PBE0-D3(BJ) run on gas-phase reaction ZrMe2 → ZrMe + Me (remark: not checked against measurements; a ground state's spin is unsure) finished: DH_298 (bond dissociation enthalpy) = 297.3 kJ/mol, reaction entropy ΔS_r (298 K, 1 bar) = 137 J/(mol K)
ωB97M-V//PBE0-D3(BJ) run on gas-phase reaction SnMe3(NEt2) → SnMe3 + NEt2 (remark: not checked against measurements) finished: DH_298 (bond dissociation enthalpy) = 263.3 kJ/mol, reaction Gibbs free energy at 298 K and 1 bar = 208 kJ/mol, reaction Gibbs free energy at 500 K and 1 bar = 169 kJ/mol, reaction Gibbs free energy at 700 K and 1 bar = 131 kJ/mol